Calculated properties

HISS run on α-quartz silica, As on the Si site, total spin moment of 0 μB in the +1 charge state and 1 μB in the 0 charge state (remark: one charge is never the lowest (negative U); such values missed their lab check) finished: reorganisation energy λ for q = +1, starting at the q = 0 equilibrium geometry = 3.16 eV, Huang–Rhys factor in charge state +1, starting from the geometry of charge state 0 = 93, effective vibrational quantum ħΩ at charge +1 along the generalized coordinate Q between charge states +1 and 0 = 31 meV, reorganisation energy λ for q = 0, starting at the q = +1 equilibrium geometry = 2.75 eV, Huang–Rhys factor in charge state 0, starting from the geometry of charge state +1 = 70, effective vibrational quantum ħΩ at charge 0 along the generalized coordinate Q between charge states +1 and 0 = 36 meV
DD-r2SCAN run on IGZO (InGaZnO₄) (P2/m), Ag on the Ga site, ordered cations, spin moment of 1 μB in the -1 charge state and 0 μB in the -2 charge state (remark: such values missed their lab check) finished: reorganisation energy λ for q = -1, starting at the q = -2 equilibrium geometry = 1.27 eV, Huang–Rhys factor in charge state -1, starting from the geometry of charge state -2 = 34, effective vibrational quantum ħΩ at charge -1 along the generalized coordinate Q between charge states -1 and -2 = 33 meV, reorganisation energy λ for q = -2, starting at the q = -1 equilibrium geometry = 1.21 eV, Huang–Rhys factor in charge state -2, starting from the geometry of charge state -1 = 43, effective vibrational quantum ħΩ at charge -2 along the generalized coordinate Q between charge states -1 and -2 = 24 meV
DD-r2SCAN run on β-silicon nitride, Ge on the Si site, total spin moment of 0 μB in the 0 charge state and 1 μB in the -1 charge state (remark: one charge is never the lowest (negative U); such values missed their lab check) finished: reorganisation energy λ for q = 0, starting at the q = -1 equilibrium geometry = 1.78 eV, Huang–Rhys factor in charge state 0, starting from the geometry of charge state -1 = 36, effective vibrational quantum ħΩ at charge 0 along the generalized coordinate Q between charge states 0 and -1 = 45 meV, effective vibrational quantum ħΩ at charge -1 along the generalized coordinate Q between charge states 0 and -1 = 43 meV, emission FWHM at 0 K for hole capture in charge state -1 = 0.72 eV
HISS run on diamond-cubic Ge (Fd-3m), Rh on Ge's site, net spin 0 μB at charge +1 and 1 μB at charge 0 (remark: such values missed their lab check) finished: reorganisation energy λ for q = +1, starting at the q = 0 equilibrium geometry = 0.15 eV, Huang–Rhys factor in charge state +1, starting from the geometry of charge state 0 = 13, effective vibrational quantum ħΩ at charge +1 along the generalized coordinate Q between charge states +1 and 0 = 12 meV, reorganisation energy λ for q = 0, starting at the q = +1 equilibrium geometry = 0.13 eV, Huang–Rhys factor in charge state 0, starting from the geometry of charge state +1 = 11, effective vibrational quantum ħΩ at charge 0 along the generalized coordinate Q between charge states +1 and 0 = 11 meV
DD-r2SCAN run on 4H-silicon carbide, O in an interstitial position, spin magnetic moments of 1 and 0 μB in charge states -1 and -2, respectively, metastable in charge state -1 (remark: one charge is never the lowest (negative U); such values missed their lab check) finished: reorganisation energy λ for q = -1, starting at the q = -2 equilibrium geometry = 0.52 eV, Huang–Rhys factor in charge state -1, starting from the geometry of charge state -2 = 9.6, effective vibrational quantum ħΩ at charge -1 along the generalized coordinate Q between charge states -1 and -2 = 49 meV, reorganisation energy λ for q = -2, starting at the q = -1 equilibrium geometry = 1.03 eV, Huang–Rhys factor in charge state -2, starting from the geometry of charge state -1 = 16, effective vibrational quantum ħΩ at charge -2 along the generalized coordinate Q between charge states -1 and -2 = 62 meV
DD-r2SCAN run on baddeleyite-type hafnium oxide, Ti on the Hf site, total spin moment of 0 μB in the 0 charge state and 1 μB in the -1 charge state (remark: such values missed their lab check) finished: reorganisation energy λ for q = 0, starting at the q = -1 equilibrium geometry = 1.05 eV, Huang–Rhys factor in charge state 0, starting from the geometry of charge state -1 = 18, effective vibrational quantum ħΩ at charge 0 along the generalized coordinate Q between charge states 0 and -1 = 53 meV, reorganisation energy λ for q = -1, starting at the q = 0 equilibrium geometry = 1.08 eV, Huang–Rhys factor in charge state -1, starting from the geometry of charge state 0 = 19, effective vibrational quantum ħΩ at charge -1 along the generalized coordinate Q between charge states 0 and -1 = 50 meV
HISS run on gallium nitride (GaN), Mo on the Ga site, total spin moment of 1 μB in the +2 charge state and 2 μB in the +1 charge state (remark: such values missed their lab check) finished: reorganisation energy λ for q = +2, starting at the q = +1 equilibrium geometry = 0.71 eV, Huang–Rhys factor in charge state +2, starting from the geometry of charge state +1 = 11, effective vibrational quantum ħΩ at charge +2 along the generalized coordinate Q between charge states +2 and +1 = 59 meV, reorganisation energy λ for q = +1, starting at the q = +2 equilibrium geometry = 0.72 eV, Huang–Rhys factor in charge state +1, starting from the geometry of charge state +2 = 12, effective vibrational quantum ħΩ at charge +1 along the generalized coordinate Q between charge states +2 and +1 = 58 meV
DD-r2SCAN run on wurtzite AlN (P63mc), Y on Al's site next to a vacancy of Al, net spin 2 μB at charge +1 and 3 μB at charge 0, in a metastable form at charge +1 (remark: the same atoms are lower as another defect; may be a broken-symmetry spin state; the spin is unsure; such values missed their lab check) finished: reorganisation energy λ for q = +1, starting at the q = 0 equilibrium geometry = 0.90 eV, Huang–Rhys factor in charge state +1, starting from the geometry of charge state 0 = 21, effective vibrational quantum ħΩ at charge +1 along the generalized coordinate Q between charge states +1 and 0 = 37 meV, reorganisation energy λ for q = 0, starting at the q = +1 equilibrium geometry = 0.64 eV, Huang–Rhys factor in charge state 0, starting from the geometry of charge state +1 = 14, effective vibrational quantum ħΩ at charge 0 along the generalized coordinate Q between charge states +1 and 0 = 37 meV